DFT results

GFN1-xTB (tight binding) gives orthorhombic GaInP2 (#26) (Pm order with 67% unlike pairs) an E − E(P3m1 ordering) of -17.08 meV/atom.
revTPSS predicts that K3NbO8 (I-42m) (+3.6% biaxial strain in the (100) plane, other dimensions held) has a theoretical band gap of 3.0 eV.
PBE+D3(BJ) gives trigonal Al2CuSiO6 (#164) a volumetric mass density of 3.926 g/cm^3, a mean nearest-neighbor separation of 1.812 Å, a cell length a of 2.899 Å, a unit cell dimension c of 14.04 Å and a mean distance d_avg of the 6 nearest atoms from the Cu site of 2.054 Å.
DFT (PBE) gives CsRbSn2Br6 (P4/mmm) a directionally averaged hole effective mass (harmonic mean) of 0.069 mₑ.